First-principles data

Calculations on [La(C₅H₇O₂)(OH)(H₂O)₄]+ in aqueous media (distorted pentagonal bipyramidal, singlet, ligand bound by 2 carbonyl O; ligand, in any protonation state: acetylacetonate) with ωB97M-V/SMD//B3LYP-D4 with no outer waters yield a Wiberg index for La bonding to the carbonyl O of the ligand of 0.36, a Wiberg bond order of the La–hydroxide bond of 0.74, a lowest La–O(H2O) WBI of 0.21 and a largest La–water Wiberg bond order of 0.24.